According to r2SCAN molecular dynamics, one impact of a neutral 25 eV Br atom on bare (100) face of Si with tilted dimers in p(2×2) periodicity (normal incidence, impact parameter 1.79 Å to a topmost Si and 0.84 Å to a second Si 1.4 Å below the top, T = 0 K) (remark: one trajectory, not a mean) has a final E$_k$(remaining atoms) at t = 700 fs of 7.66 eV, a potential energy change at the end of the simulation (700 fs) of 5.40 eV and an energy lost to the surrounding solid (modeled as damping) by the end of the simulation at 700 fs of 11.95 eV.
According to r2SCAN molecular dynamics, one impact of a neutral 15 eV Ar atom on monolayer of WSe2 (incident along the normal, on a line that passes 0.51 Å from Se at the top and 1.48 Å from W 1.7 Å below the top, slab at 0 K) (remark: one trajectory, not a mean) has a final E$_k$(remaining atoms) at t = 185 fs of 5.34 eV, a potential energy change at the end of the simulation (185 fs) of 5.18 eV and an energy lost to the surrounding solid (modeled as damping) by the end of the simulation at 185 fs of 0.09 eV.
At the r2SCAN molecular dynamics level, one impact of a neutral 50 eV Ar atom on hydroxylated monoclinic HfO2(-111), with 2.3 terminal OH, 2.3 bridging OH and 2.3 H2O per nm² (incident along the normal, on a line that passes 1.16 Å from H 0.2 Å above the top and 1.18 Å from O 0.3 Å below the top, slab at 0 K) (remark: the total energy wasn't well conserved; one trajectory, not a mean) shows a final E$_k$(remaining atoms) at t = 317 fs of 14.07 eV, a potential energy change at the end of the simulation (317 fs) of 18.77 eV and an energy lost to the surrounding solid (modeled as damping) by the end of the simulation at 317 fs of 10.17 eV.
According to r2SCAN molecular dynamics, one impact of a neutral 25 eV H atom on bare α-quartz SiO$_2$(0001) with a siloxane-bridged termination (incident along the normal, aimed at a point 0.1 Å from the highest Si atom, on a line that passes 1.57 Å from O at the top and 1.51 Å from O 0.1 Å below the top, slab at 0 K) (remark: the pseudopotentials make the closest collision's repulsion too low; one trajectory, not a mean) has a final E$_k$(remaining atoms) at t = 80 fs of 1.22 eV, a potential energy change at the end of the simulation (80 fs) of 1.23 eV and an energy lost to the surrounding solid (modeled as damping) by the end of the simulation at 80 fs of 0.17 eV.
According to r2SCAN molecular dynamics, one impact of a neutral 35 eV Ar atom on Mo(110), with half a layer of O in threefold hollows (2×1) (incident along the normal, aimed at a point 0.1 Å from the highest Mo atom, on a line that passes 1.77 Å from O 1.1 Å above the top and 1.78 Å from O 1.1 Å above the top, slab at 0 K) (remark: one trajectory, not a mean) has a final E$_k$(remaining atoms) at t = 399 fs of 5.91 eV, a potential energy change at the end of the simulation (399 fs) of 10.23 eV and an energy lost to the surrounding solid (modeled as damping) by the end of the simulation at 399 fs of 8.28 eV.
According to r2SCAN molecular dynamics, one impact of a neutral 25 eV Ar atom on rearranged form of bare β-Si3N4(0001) (incident along the normal, aimed at a point 0.1 Å from the middle of the widest gap between the top atoms, on a line that passes 0.24 Å from N 1.7 Å below the top and 1.54 Å from Si 1.9 Å below the top, slab at 0 K) (remark: one trajectory, not a mean) has a final E$_k$(remaining atoms) at t = 272 fs of 3.03 eV, a potential energy change at the end of the simulation (272 fs) of 4.31 eV and an energy lost to the surrounding solid (modeled as damping) by the end of the simulation at 272 fs of 14.11 eV.
At the r2SCAN molecular dynamics level, one impact of a neutral 25 eV Ar atom on free-standing single-layer graphene (incident along the normal, aimed at a point 0.1 Å from the highest C atom, on a line that passes 0.10 Å from C at the top and 1.36 Å from C at the top, slab at 0 K) (remark: one trajectory, not a mean) shows a final E$_k$(remaining atoms) at t = 173 fs of 6.02 eV, a potential energy change at the end of the simulation (173 fs) of 14.83 eV and an energy lost to the surrounding solid (modeled as damping) by the end of the simulation at 173 fs of 2.60 eV.
At the r2SCAN molecular dynamics level, one impact of a neutral 5 eV H atom on bare MgO(100) (incident along the normal, aimed at a point 0.1 Å from the highest Mg atom, on a line that passes 0.10 Å from Mg at the top and 0.09 Å from O 2.1 Å below the top, slab at 0 K) (remark: one trajectory, not a mean) shows a final E$_k$(remaining atoms) at t = 79 fs of 0.37 eV, a potential energy change at the end of the simulation (79 fs) of 0.27 eV and an energy lost to the surrounding solid (modeled as damping) by the end of the simulation at 79 fs of 0.01 eV.